DFT results

| crystal | symmetry | method | result |
|---|---|---|---|
| BaBi₃ | C2/m, no. 12 | r2SCAN+rVV10 | CIE L* 79; CIELAB a* -1; CIELAB b* (+ yellow, − blue) -1; colour coordinate C* (CIELAB) 1 |
| AgCrUS₄ | Imma, no. 74 | hybrid DFT (HSE06) | calculated band gap 1.05 eV |